First-principles data

BaPbLu$_4$O$_8$ in Amm2, ε$_{biax}$ = -1.5% in the (001) plane
functional: r2SCAN
strain energy per atom: 4.777 meV atom⁻¹
⟨σ$_∥$⟩ (tension positive): -3.519 GPa

Cd$_2$HgZn$_3$S$_6$ in P3m1, ε$_{biax}$ = +1% in the (10$\bar{1}$0) plane
functional: PBEsol
mean atomic volume: 22.1 Å3/atom

TlInO$_2$ in R$\bar{3}$m
functional: M06-HF
calculated band gap: 7.37 eV

NbSiBi in P4/nmm
functional: PET-MAD-S 1.6 (machine-learned potential)
modulus of rigidity (Hill average): 66.93 GPa
Young's modulus (Voigt–Reuss–Hill average): 167.5 GPa
C11: 194.7 GPa
C12: 88.93 GPa
C13: 89.63 GPa
C33: 119.2 GPa